DFT results

With r2SCAN+rVV10, we obtain for ordered PbTe₀.₅S₀.₅ (R3̄m) a conduction-band density-of-states effective mass of 0.36 m_0, an effective conduction band density of states (300 K) of 5.4e+18 per cm³, an energy difference between the first and second conduction bands of 0.96 eV, a hole effective mass m_p* of 0.16 m_0, a hole DOS mass m_dh of 0.28 m_0 and a hole effective density of states (Nv) at room temperature of 3.7e+18 per cm³.
Calculations on LaCm2N3 (C2/m) with r²SCAN yield a magnitude of the Cm spin magnetic moment with spin-orbit coupling of 6.31 Bohr magnetons and a total spin magnetization with SOC of 13.64 μB per formula unit.
With r²SCAN, we obtain for Co2Ni5Rh (Pbam) a saturation magnetization of 1.13 T and a spin polarization at E_F of -68 %.
Calculations on ErRh4B4 (I41/acd) with r²SCAN yield an absorptive part of the interband relative permittivity at 3 eV of 14 and an absorptive part of the interband relative permittivity at 5 eV of 7.8.
Calculations on ordered In₀.₇₅Ga₀.₂₅P (P4̄3m) with r²SCAN yield a shear modulus of elasticity of 38.5 GPa, an elastic modulus (E) of 98.0 GPa, a lateral contraction ratio ν of 0.27, a calculated density of 4.60 g/cm^3, a hydrostatic bulk modulus of 72.3 GPa and a universal anisotropy index A^U of 0.57.
Calculations on Cu2MgF6 (Pnnm) with r²SCAN yield an effective mass of holes in the b direction of 6.0 m_0 and a m*_h,a of 11 m_0.
With HSE, we obtain for DyHoMgS₄ (Imma) (remark: 4f levels left out) a calculated direct gap E_g^dir of 2.73 eV.
With r²SCAN, we obtain for CuCrSe₄ (P2₁/c) a density of states at the Fermi energy of 0.26 per eV per atom.
With r²SCAN, we obtain for ZrAuZn₃ (P2₁/m) a plasma energy ħω_p of 3.40 eV, a r.m.s. Fermi speed of 4.73 ×10⁵ m/s, a figure of merit ρ_0λ of 21.6 ×10⁻¹⁶ Ω m², a lowest Drude plasma frequency of 2.71 eV, a maximum plasma frequency of 4.32 eV and a product of resistivity and electron mean free path along the most favourable axis of 13.2 ×10⁻¹⁶ Ω m².
Calculations on Mg₂Ag₂Al (Immm) with r²SCAN yield a density of states at the Fermi energy of 0.28 per eV per atom.
With r²SCAN, we obtain for Hf₆BAs₂ (P6̄2m) a density of states at the Fermi energy of 0.23 per eV per atom.
With r²SCAN, we obtain for BaSr₆Ir (C2/c) an elastic stiffness C46 of 0.8 GPa.